{"formula": "monoclinic HfO2", "sg": "P21/c", "case": "W on Hf's site, charge 0, spin 1, about C1 symmetry, nucleus: W with 7 O at 2.02 to 2.19 Å, part of the defect and with the most spin", "xc": "HSE06", "remark": "transition-metal guests' couplings missed their lab check; much of the isotropic part may be the PAW potential's error; the PAW potential made test molecules' isotropic parts too large; the orbital term is left out, and may be large; the isotropic part lacks core polarization; in a test radical the isotropic part was over 25% off the all-electron value", "¹⁸³W hyperfine tensor principal value of smallest magnitude [MHz]": -159, "¹⁸³W hyperfine tensor principal value of intermediate magnitude [MHz]": -179, "¹⁸³W hyperfine coupling Azz (principal component with the largest absolute value) [MHz]": -198}